DFT results

Q: What does DFT (r2SCAN) give for Al3NP2 in P3m1?
A: The unit-cell parameter a is 3.610 Å and the lattice parameter c is 8.957 Å.

Q: What does DFT (r2SCAN) give for CoFe in P21/m?
A: The unit-cell parameter a is 2.456 Å, the lattice parameter b is 4.005 Å and the lattice parameter c is 4.698 Å.

When Ni (Fm-3m) is measured, the saturation moment per atom is 0.606 μB (extrapolated to 0 K).
Q: What does DFT (PBEsol) give for Ni in Fm-3m?
A: The net spin moment is 0.66 μB/atom.

Task: estimate the DFT (PBE) result for the (110) face of tantalum arsenide (TaAs) in I41md (3.6 Å thick film).
Answer: E_vac − E_F 4.29 eV

Task: estimate the DFT (PBE) result for Mg3Cd3Te5S in P31m.
Answer: D_calc 4.502 g cm⁻³, average nearest-neighbor distance 2.709 Å, unit-cell parameter a 7.877 Å, lattice parameter c 7.414 Å, S–neighbour distance averaged over the 4 closest atoms 2.532 Å and Te–neighbour distance averaged over the 4 closest atoms 2.842 Å

Q: What does PET-MAD-S 1.6 (machine-learned potential) give for the (101) face of Ni2TlS2 in I4/mmm (3.6 Å thick film)?
A: The E_surf is 0.40 J/m2.

Task: estimate the rev-vdW-DF2 result for a sheet of FeOCl in Pmmn (1 layer).
Answer: density of states within about 0.2 eV of the Fermi energy 1.027 states/eV per atom, spin polarization ratio near the Fermi energy -45.88 % and highest spin magnetic moment among all atomic sites 3.357 μ_B

Q: What does DFT (r2SCAN) give for Nb on the Ti site (NbTi) (site 2 of 2) in ordered Hf0.25Zr0.25Ti0.5O2 in P2 (1-in-4 replacement)?
A: The computed maximum gap around the Fermi energy is 3.116 eV and the computed electronic gap between occupied and empty levels is 0.000 eV.

Task: estimate the PBE+U result for a neutral Se vacancy in Se in P3121 (27-atom cell, from the pure elements) (remark: doubtful: it includes the strain energy of another functional's geometry).
Answer: ΔE_f 0.94 eV

Task: estimate the DFT (r2SCAN) result for the (11-20) face of 3R-LaCuO2 (3.8 Å thick film).
Answer: CBM depth below vacuum 1.50 eV

Q: What does WC give for a neutral vacant As site (VAs) (next to 4 Al) in ordered Ga0.5Al0.5As0.75Sb0.25 in R3m (32-atom simulation cell, with respect to the elemental phases) (remark: doubtful: it includes the strain energy of another functional's geometry)?
A: The ΔE_f is 3.50 eV.

Q: What does vdW-DF-C09 give for a neutral Mo-on-Se antisite (site 1 of 3) in Mo2Se3Te in P3m1 (24-atom cell)?
A: The total magnetization of the cell is 2 μ_B and the highest spin magnetic moment among all atomic sites is 1.527 μ_B.

Task: estimate the DFT (PBEsol) result for HfTiNbN3 in I4mm.
Answer: density of states within about 0.2 eV of the Fermi energy 0.365 states/eV per atom

Q: What does DFT (PBEsol) give for a (0001) surface slab of Pt2Ni (approx. thickness: 13 Å, orientation: {111} (parent cubic basis))?
A: The net spin moment is 0.50 μB/atom.

Experimentally, InSb (F-43m) has an ionisation energy of 4.8 eV (photoemission threshold).
Task: estimate the DFT-LDA result for the (11-20) surface of wurtzite InSb in P63mc (4.7 Å film).
Answer: valence band maximum below the vacuum level 5.19 eV

Q: What does r2SCAN+rVV10 give for Ti2Ta2NbVC6 in Amm2?
A: The density of states within about 0.4 eV of the Fermi energy is 0.374 states/eV per atom.

Task: estimate the DFT (r2SCAN) result for the (110) face of AgCuAl2 in P4mm (4.0 Å thick film).
Answer: density of states within about 0.2 eV of the Fermi energy 0.328 states/eV per atom

Task: estimate the PET-OMat-S (machine-learned potential) result for CsHgSbS3 in Cmc21.
Answer: E_f -0.50 eV/atom

Task: estimate the DFT (PBEsol) result for the (11-20) face of R8 silicon in R-3 (H-passivated thin film, t = 11.7 Å).
Answer: surface formation energy with respect to the bulk and H2 molecules 0.171 J/m2

In experiments on TiS3 (P21/m), the band gap is 1.3 eV.
Q: What does GLLB-SC give for titanium trisulfide (TiS3) in P21/m?
A: The computed lowest direct band-gap energy E_dir is 0.787 eV.

Q: What does DFT (PBEsol) give for vanadium on the W site in tungsten trisulfide (WS3) in Pm-3m (1-in-8 replacement)?
A: The highest spin magnetic moment among all atomic sites is 0.042 μ_B.

Q: What does PET-OMat-S (machine-learned potential) give for the (110) surface of B2 ScAg in Pm-3m (9.7 Å film)?
A: The E_surf is 1.02 J/m2.

Q: What does DFT (PBEsol) give for a (110) surface slab of PtNi2 (roughly 8 Å in thickness, a {100} face of the cubic parent, outermost platinum substituted with iron)?
A: The E_vac − E_F is 4.76 eV.

Q: What does PET-MAD-S 1.6 (machine-learned potential) give for BaSrMgWO6 in F-43m?
A: The average volume per atom is 12.9 Å^3/atom.